Simulation summary

According to DFT (LDA), InGaAl2Sb4 [P-4m2] has a transverse speed of sound in a polycrystal of 2.415 km/s and an elastic Debye temperature of 258.9 K.